Calculated properties

When RuSi [Pm-3m] (under a constant hydrostatic pressure of 4 GPa, in shear on (110) along [001], other stresses relaxed, stress and strain counted from the hydrostatic state) is calculated with GGA-PBEsol (remark: past the first instability in r2SCAN), the shear stress based on instantaneous area at a shear strain γ of 14% is 13.7 GPa, the shear stress based on instantaneous area at a shear strain γ of 17.5% is 16.1 GPa, the shear stress based on instantaneous area at a shear strain γ of 21% is 17.6 GPa, the shear stress based on instantaneous area at a shear strain γ of 24.5% is 18.4 GPa, the shear stress based on instantaneous area at a shear strain γ of 28% is 18.6 GPa and the shear stress based on instantaneous area at a shear strain γ of 31.5% is 18.6 GPa.
When Hf₀.₅Zr₀.₅O₂:(Sc,H) in the polar Pca2₁ phase, 6.25% cation-site Sc and 3.12% anion-site H (stress-free, one quasi-random Hf15Zr15Sc2O62H2 cell, uniform polarization reversal with the polar and spacer layers swapping roles) is calculated with r²SCAN+rVV10 (remark: not checked against measurements), the ΔE between final and initial polarization states, E_final − E_initial, with dopants kept on their original sites is 20.1 meV per formula unit and the half the switched polarization along c is 52.2 μC/cm2.
We ran RPBE//r²SCAN+rVV10 on the ligand transfer F* + CH3OH → OCH3* + HF, which hands OCH3 to a top Ga atom (originally bonded to 3 F and 2 O) on fluorine-passivated β-Ga₂O₃(010) with 11.6 fluorine atoms per nm² (1.37 nm² cell) (remark: r2SCAN+rVV10 missed its lab check on barriers; the surface is metastable, as it has a lower form) and found that its reaction barrier with respect to the adsorbed reactant is 1.11 eV, its transition state energy with respect to the separated reactants is 0.18 eV, its backward barrier from the adsorbed product state is 0.72 eV and its overall activation barrier including product desorption (maximum energy increase from any state to a subsequent one) is 1.11 eV.
We ran transition-state theory on r²SCAN+rVV10 on an isolated Ge adatom on F-covered Si(111) (F bound 1:1 to the top-layer Si atoms) (remark: this method missed its lab check on barriers; a lower site may have been missed; the adatom is metastable, as it's lower once it enters or rearranges the surface; an idealized termination) and found that its per-path rate constant for hopping in the lowest-barrier direction at 25 °C is 1.8e+09 s⁻¹, its per-path rate constant for hopping in the lowest-barrier direction at 100 °C is 7e+09 s⁻¹, its per-path rate constant for hopping in the lowest-barrier direction at 250 °C is 3.4e+10 s⁻¹ and its per-path rate constant for hopping in the lowest-barrier direction at 400 °C is 8e+10 s⁻¹.